Crystal  Space group  Case  Theory  Remark  Result
zinc blende GaN with Sr on 16.7% of the cation sites and Ti on 16.7% of the cation sites  -  stress-free, one quasi-random Ga32Sr8Ti8N48 cell  DFT-LDA  not checked against measurements  lattice constant a 4.627 Å
zincblende SiGe  F-43m, cubic  Ru incorporated on the Si sublattice, an ordered alloy, charge 0, atom: Ge with 1 Ru at 2.37 Å and 3 Si at 2.41 Å, 2.4 Å from the defect  r2SCAN meta-GGA  metastable, as the same atoms form a lower defect  ground-state Bader charge of Ge -0.14 e; Bader charge difference Δq of Ge (defective minus pristine crystal) 0.21 e
second transition state for breaking the Si-N bond between Si(NH₂)₂(OH) and N(SiH₃)₂ by the OH⁻ anion with the N(CH₃)₄⁺ cation in water, in a cluster model of silicon nitride  -  3 further explicit waters, etchant at 1 mol/L, its parts already together, associative path; at this point: Si-N breaks and H transfer  B3LYP-D4/C-PCM  -  silicon–nitrogen separation along the bond to the leaving group 2.433 Å; abs(ν_imag) 173 cm^-1
amorphous Si₂N₂O whose surface holds 1.7 NH₂, 3.4 OH and 3.4 NH per square nanometre  -  recoil ejection of O from the surface, PKA: O with 2 O–Si bonds to the surface, depth from topmost atom: 2.79 Å, E_PKA = 17.06 eV, direction: outward normal, cell: 1.18 nm², temperature: 0 K, one trajectory  r2SCAN molecular dynamics  a learned potential made the glass  largest force drawing O back toward the surface 10.40 eV/Å; upward displacement of the O atom at maximum force 1.42 Å; θ_exit (from the surface normal, as the O comes clear) 20 deg; lateral kinetic energy of the O atom as it clears the surface 0.26 eV; slab kinetic energy as the O atom clears the surface 2.85 eV; max. displacement in the slab as the O gets clear 1.91 Å
S_Ti defect at a depth of 4.5 Å in Si-terminated C49-TiSi₂(021)  -  a < c < b, off-site S after relaxation  rev-vdW-DF2  the real surface would probably be partly covered by its own adatoms; metastable, as a structure with a displaced host atom lies lower  vertical offset of S above the highest atoms of the clean substrate -3.27 Å; S off-centering distance 1.22 Å; d_min(S–Si) 2.36 Å; d_min(S–Ti) 2.79 Å; atoms-in-molecules (AIM) charge of sulfur -1.21 e; maximum atomic displacement d_max in the host 0.83 Å
β-Si3N4(0001) with 6.0 F and 6.0 NH per nm²  -  recoil ejection of NH from the surface, kick 25° from the outward normal at a random open azimuth to the group NH as a whole, which has 2 N-Si bonds to the surface and whose N lies 1.32 Å below the highest atom, 1.50 nm² cell at 0 K, one trajectory after a recoil of 11.47 eV  r2SCAN molecular dynamics  -  potential energy gain after 63.46 fs 7.76 eV
Pd vacancy on the Si-terminated (011) surface of MnP-type PdSi  -  bulk-terminated, minimum-surface-energy termination  PBEsol + transition-state theory with r2SCAN vibrations  the same calculation in r2SCAN missed its lab check on pure metals' adatoms; its lowest form is Si vacancy plus Si on Pd's site; a lower path may exist; this ideal face wouldn't be stable in equilibrium  log₁₀(D⊥ / cm² s⁻¹) of the defect at 300 °C, perpendicular to [100] -11.5; log₁₀ δD (surface mass transport, cm³/s, 100 °C, across [100], stoichiometric) -30.0; log₁₀ δD (surface mass transport, cm³/s, 300 °C, across [100], stoichiometric) -22.8; log₁₀ δD (surface mass transport, cm³/s, 400 °C, across [100], stoichiometric) -20.9
bare (10-10) face of GaN  -  surface N atom (bonded to 3 Ga, and to C of the adsorbate; 0.1 Å below the adsorbate-free surface's top heavy atom) beside intact adsorbed W(CO)6, surface coverage 1.01 nm⁻²  r2SCAN ΔSCF on r2SCAN+rVV10 geometries  its lab check passed, but had no case like this; at best metastable, as a reacted form is lower  binding energy Eb of the nitrogen 1s level with respect to the vacuum level of the surface without adsorbates (calibrated to one measured line) 402.90 eV; N 1s chemical shift referenced to the substrate's own N 1s line 1.11 eV; initial-state component of the N 1s binding energy shift with respect to the substrate line 0.81 eV; N 1s final-state shift vs. the substrate line 0.30 eV
isolated slab with 6 metal-atom layers built from bulk P21/c ZrO₂ in the (-111) orientation  -  bare, 1 Ce substituting Zr per 44 Å² of cell area, dopants in the first cation layer at the surface  r2SCAN+rVV10  not checked against measurements  mean CN_eff(Ce) 5.3; mean distance from Ce to its bonded neighbours 2.230 Å; average Bader charge on the cerium atoms 2.37 e; average change in host bond vectors far from the dopant sites 0.00 Å
O vacancy–N complex near the amorphous Al₂O₃/bixbyite In₂O₃(001) interface  -  in the bixbyite In₂O₃ region, d = 4.7 Å from interface 1  HISS  one site in one model; a metastable level in HSE06; the same calculation in HSE06 missed its lab check  ε(+3/+2) relative to the valence band maximum of bixbyite In₂O₃ 1.83 eV
diamond cubic Si  Fd-3m  In on Si's site next to interstitial Cr, charge 0, spin 5/2, about C3v symmetry, nucleus: Si with 4 Si at 2.35 to 2.42 Å and 1 Cr at 2.74 Å, 2.74 Å from the atom with the most spin, mean of 3 alike  r2SCAN on HSE06 geometries  -  atomic spin population (Voronoi partitioning) 0.063 electrons
first intermediate species in the mechanism by which HF₂⁻ splits the Hf–O linkage of HfF₃–OHf(OH)₃ (a molecular cluster model of HfO₂) in water  -  3 further explicit waters, etchant at 1 mol/L, a path on which the metal first binds the new group; at this point: with the bond whole and a new group other than water on the metal  ωB97M-V/SMD//B3LYP-D4  -  Hf-O Wiberg bond order (bond to the leaving group) 0.50; intrinsic atomic orbital (IAO) charge on the Hf center 1.88 e; partial charge on the leaving oxygen from intrinsic atomic orbital analysis -0.82 e